Computed values

With r2SCAN meta-GGA, we obtain for a dilute Ge solute in V8GaC4 (C2/m) a solution enthalpy ΔH_sol of germanium of -0.63 eV, an E_sol(Ge) at the solubility limit of 0.03 eV and a lattice volume change per dissolved germanium atom of -0.6 Å3.